Nb diffusion along the Σ7 (21-30)[0001] symmetric tilt grain boundary in hcp Ru by RPBE (remark: the same calculation in r2SCAN missed its lab check) -> segregation energy referenced to the solute's lowest-energy site in bulk Ru (negative values favor segregation) -1.05 eV